First-principles data

| compound | space group | system | method | remark | result |
|---|---|---|---|---|---|
| Mo3Al | Pm-3n | Nb migration by the vacancy mechanism, on Mo's site, paired with a vacancy of Mo, rich limits set by the pure elements or spontaneous vacancies, ignoring other compounds | optB86b-vdW on r2SCAN geometries | the same calculation in r2SCAN missed its lab check; an upper bound; diffusion in real samples may be far faster | Mo-rich activation energy for diffusion via equilibrium vacancies 6.51 eV; Al-rich activation energy for diffusion via equilibrium vacancies 6.21 eV |
| a-Ga-Zn-O (cation ratio Ga:Zn = 2:1) | - | O atom (bonded to 2 Ga and 2 Zn; 3.72 Å from the defect) at an O vacancy holding two H (charge +2; as one H on metal and a hydroxyl; the missing O was bonded to 2 Ga and 1 Zn; nearest metals Zn at 1.7 Å, Ga at 1.8 Å, Ga at 3.1 Å, Ga at 3.3 Å and Ga at 3.3 Å) | LAK on r2SCAN geometries | such values missed their lab check; a learned potential made the glass; includes a lasting rearrangement of the glass | electric quadrupole coupling constant C_Q of the O-17 nucleus 3.15 MHz |